With r2SCAN+rVV10, we obtain for α-In₂Se₃-prototype Ga₂Te₃ bilayer (top layer fourfold side up, bottom layer fourfold side down) sliding from AbBcA BaCcB to AbBcA CbAaC (sites labeled bottom to top, uppercase for anions and lowercase for cations) (remark: not checked against measurements) a magnitude of the electrostatic potential step across a lone α-In2Se3-type Ga2Te3 layer on this lattice of 0.88 V.